| formula | space group | case | theory | remark | result |
|---|---|---|---|---|---|
| Na2FeO2 (sodium iron oxide) | No. 164 | - | GGA-PBEsol | not the ground state; without LO-TO splitting | highest optical phonon frequency at Γ 455 cm^-1 |
| PtSnSe | Pca21 | - | r²SCAN | - | computed smallest valence-to-conduction band gap at the same k-point 0.688 eV |
| ordered Cd0.25Mg0.75S0.5Te0.5 | No. 6 | -0.75% equibiaxial strain in (001) | PET-MAD-S 1.6 (machine-learned potential) | - | strain energy 0.760 meV/atom; mean in-plane stress σ_∥ (positive = tensile) -0.601 GPa |
| B4Sb3As | No. 215 | - | r²SCAN | - | ρ_calc 5.902 g/cm³; avg. NN distance r_NN 2.180 Å; lattice constant a 5.143 Å; mean nearest-neighbour (NN) distance of arsenic for a coordination number of 4 2.131 Å; mean nearest-neighbour (NN) distance of antimony for a coordination number of 4 2.261 Å |
| quaternary Heusler MnCoNiSn | No. 216 | +1% biaxial strain parallel to (001), zero out-of-plane strain | r²SCAN | - | computed E_gap 0.00 eV |
| ZrSi5N8 | No. 216 | - | PET-OMat-S (machine-learned potential) | - | cell volume per atom 9.4 Å³ per atom |
| InAlSb2 | P-4m2 | +2% biaxial strain in the (001) plane | HSE06 | - | computed smallest valence-to-conduction band gap at the same k-point 1.026 eV |
| InAl3N3As | No. 160 | +1.5% equibiaxial strain in (0001) | MACE-MPA-0 (machine-learned potential) | - | cell volume per atom 14.7 Å³ per atom |
| ordered In0.25Ga0.75As0.75Sb0.25 | No. 6 | - | HSE06 | - | frequency of the lowest Γ-point optical mode (negative values denote imaginary frequencies) 45.71 cm^-1 |
| Ga2AlB2P5 | R3m | - | rVV10 | - | ΔE_f -0.22 eV atom⁻¹ |
| ordered MgPb2S1.5Se1.5 | No. 8 | - | HSE06 | - | lattice constant a 21.71 Å; unit-cell parameter b 4.106 Å; c 7.086 Å; ρ_calc 6.724 g/cm³; avg. NN distance r_NN 2.839 Å; conventional-cell β 108.9 ° |
| Al6NP4As | No. 156 | - | GGA-PBEsol | - | θ_D from the mean sound velocity 461.7 K |
| YCuZn intermetallic | No. 12 | - | HSE06 | doubtful: it includes the strain energy of another functional's geometry | ΔE_f -0.33 eV atom⁻¹ |
| ordered Cd0.5Hg0.25Zn0.25Te | No. 25 | - | r²SCAN | - | ΔE_f -0.46 eV atom⁻¹ |
| LiAg4Br5 (lithium silver bromide) | No. 87 | - | GGA-PBEsol | - | bulk modulus K 46 GPa |
| CsLuS2 (cesium lutetium sulfide) | No. 166 | - | GGA-PBEsol | - | cell volume per atom 26.7 Å³ per atom |